{"formula": "tetragonal ordered Ge0.25Si0.75", "sg": "P-4m2, #115", "case": "La at the Si position (La_Si), an ordered alloy, on the 2g site with 2 Si + 2 Ge neighbours at a mean 2.38 Å", "xc": "DD-RSH-CAM", "r_min(La–Ge), charge state q = +1 [Å]": 2.82, "La off-site displacement, q = +1 [Å]": 1.08, "r_min(La–Si), charge state q = 0 [Å]": 2.92, "La off-site displacement, q = 0 [Å]": 1.03, "r_min(La–Si), charge state q = -1 [Å]": 2.82, "La off-site displacement, q = -1 [Å]": 1.11}